- Ga₄P₂AsSb (P3m1): N12 mean atomic volume 22.5 Å3/atom